Simulation summary

crystal  system  functional  remark  result
asymmetrical tilt boundary (0 1 -1)/(1 5 -6) in face-centered cubic copper, tilt axis [111], misorientation 8.9°  -  r2SCAN + Landauer transport  this method missed its lab check; a lower structure may exist; may depend on the cell's size; may not be converged  area-normalized resistance 0.0533 fΩ m²; average electron reflection coefficient, incident from the (0 1 -1) grain 6.10 %; average electron reflection coefficient, incident from the (1 5 -6) grain 5.63 %; Landauer conductance divided by cross-sectional area 1.101 ×10¹⁵ S/m²
Y–Ti co-doped polar o-phase ZrO2 (Pca2_1) with Y on 12.5% and Ti on 6.25% of cation sites, compensated by vacancies on 3.12% of O sites  stress-free, one quasi-random Zr26Y4Ti2O62 cell, uniform polarization reversal with oxygen crossing the cation planes, through Pbcm  LDA  not checked against measurements; the polar phase is strongly distorted  switching barrier E_b 141.5 meV per formula unit; energy difference between the reversed and initial states at fixed dopant positions 39.6 meV per formula unit; spontaneous polarization P_s (half the switched charge along c) 71.9 μC/cm²
Ta3N5 with an amorphous structure  reaction Ta-N + H2O → Ta-OH + H-N of one molecule with one Ta-N bond, at one 1.93 Å bond picked for a low transition state and for a low product, with the attacked Ta bonded to 6 N, and the leaving N to 2 Ta at an angle of 145° to the bond  r2SCAN+rVV10  barely checked against measurements; a learned potential made the glass; other bonds change too; probably about 0.2 eV too low, to judge by coupled cluster on molecules; the search is unsure in glasses with a metal; next to no barrier is left with zero-point energy; the attacked bond doesn't fully break  activation energy relative to the molecule's lowest-energy state next to the bond 0.05 eV
zinc-blende SiC (3C, F-43m) with 6.25% Te substitution on the Si sublattice (3.0×10²¹ dopants/cm³)  periodic array of neutral dopants, at the undoped r2SCAN lattice, no spin-orbit coupling  LAK on r2SCAN geometries  the same calculation in HSE06 missed its lab check  conduction-electron optical mass m_opt 0.487 m₀; unscreened plasma energy ħω_p 4.14 eV
surface-bound I2 on silicon-terminated tetragonal MoSi2(112)  -  rev-vdW-DF2  this method missed its lab check on binding energies  G_ads (harmonic), 10 Pa, 200 °C -0.11 eV; G_ads (harmonic), 10 Pa, 300 °C 0.12 eV; G_ads (harmonic), 10 Pa, 400 °C 0.35 eV
Si0.5Ge0.5(100)-(2×1), each dimer atom carrying one H, after 4.9 HCl per nm² have adsorbed  1.23 nm² cell  r2SCAN+rVV10  a rebuilt layer, which a real surface needn't reach; from a provisional projection; one random arrangement of the alloy  mean H-Si ICOHP for added hydrogen bonded to 1 Si -6.13 eV; ICOBI-derived mean bond order of H–Si bonds formed by added H having 1 Si in the first coordination shell 0.91
Al-doped wurtzite ZnO with Al on 8.33% of cation sites and charge-compensating vacancies on 4.17% of cation sites  stress-free, one quasi-random Zn42Al4O48 cell, single domain  PBEsol  the same calculation in r2SCAN+rVV10 missed its lab check  piezoelectric tensor component d33 12.3 pm/V; piezoelectric tensor component d31 -6.0 pm/V; piezoelectric tensor component d15 -13.0 pm/V; clamped-film piezoelectric coefficient d33,f along c 6.39 pm/V
gaseous Mo(CO)(PH3)  name: carbonyl(phosphine)molybdenum  ωB97M-V//ωB97X-D3(BJ)  not checked against measurements; a ground state's spin is unsure; spin-contaminated; the neutral has a lower form  vertical EA 0.66 eV